PBEsol run on trigonal ordered Ge0.875Si0.125 (P3m1), uniaxial strain ∥ [11-20]: -2.25% finished: mean transverse strain = 0.471 %
r2SCAN run on α-B6O, uniaxial strain ∥ [0001]: -3% finished: mean transverse strain = 0.219 %
PBEsol run on Cu2CdSiSe4 (I-4), +0.5% uniaxial strain along [001] finished: mean transverse strain = -0.200 %
PBEsol run on trigonal Li2CuN (P3m1), uniaxial strain ∥ [11-20]: +1.5% finished: mean transverse strain = -0.322 %
PBEsol run on trigonal ordered Mg0.25Cd0.25Zn0.5O (P3m1), uniaxial strain ∥ [1-100]: -1% finished: mean transverse strain = 0.353 %
PBEsol run on trigonal CaMg2Bi2 (P-3m1), uniaxial strain ∥ [1-100]: +0.5% finished: mean transverse strain = -0.133 %
PBEsol run on hexagonal CuBi (P63/mmc), uniaxial strain ∥ [1-100]: +3.6% finished: mean transverse strain = -1.176 %
PBEsol run on trigonal Hf2NbN3 (P-3m1), uniaxial strain ∥ [0001]: +3% finished: mean transverse strain = -0.927 %